Crystal, Symmetry, Case, Functional, "Migration barrier for Rb by vacancies along the easiest path, by a learned potential [eV]"
monoclinic Nb9Rb4O16, "Cm, no. 8", "ion: Rb, by: vacancy, directions: 1", a learned potential (on structures that it relaxed and DFT didn't), 0.91